Zn₆STe₅ (space group P3m1, no. 156) / PET-MAD-S 1.6 (machine-learned potential) / formation enthalpy: -0.62 eV per atom
HfNb₃O₈ (space group R3̄m, no. 166) / MACE-MPA-0 (machine-learned potential) / formation enthalpy: -2.74 eV per atom
Au₂GeTe₃ (space group Imm2, no. 44) / PET-OMat-S (machine-learned potential) / formation enthalpy: -0.07 eV per atom
Ca₅Ag₄Al (space group P4/mmm, no. 123) / rev-vdW-DF2 (remark: doubtful: it includes the strain energy of another functional's geometry) / formation enthalpy: -0.31 eV per atom
MgCoSn₂O₆ (space group R3, no. 146) / PBEsol / formation enthalpy: -1.68 eV per atom
MgHg₄Zn₃Se₈ (space group P3m1, no. 156) / r²SCAN / formation enthalpy: -0.59 eV per atom
BaGe₇P₁₀ (space group P1, no. 1) / PET-MAD-S 1.6+D3(BJ) (machine-learned potential) / formation enthalpy: -0.19 eV per atom
Pd₇Li₃ (space group C2/m, no. 12) / LDA (remark: doubtful: it includes the strain energy of another functional's geometry) / formation enthalpy: -0.28 eV per atom
CCl3F3Si (space group C2/m) / BEEF-vdW (remark: doubtful: it includes the strain energy of another functional's geometry) / formation enthalpy: -1.48 eV per atom
Cu₂ZnGeS₄ (space group P1, no. 1) / PBEsol / formation enthalpy: -0.48 eV per atom
Sn2HfSiO6 (space group R3) / HSE06 (remark: doubtful: it includes the strain energy of another functional's geometry) / formation enthalpy: -2.38 eV per atom
Zr₂Ag₂In₃Sn (space group Fmmm, no. 69) / HSE06 / formation enthalpy: -0.32 eV per atom
SrCu6F8 (space group R-3) / PBEsol / formation enthalpy: -1.51 eV per atom
HfTiVSe6 (space group Cm) / rev-vdW-DF2 / formation enthalpy: -1.03 eV per atom
CH₆F₆N₃Bi (space group R3̄m, no. 166) / r2SCAN+D4 / formation enthalpy: -1.17 eV per atom
ReCoIn (space group I4mm, no. 107) / r²SCAN / formation enthalpy: 0.29 eV per atom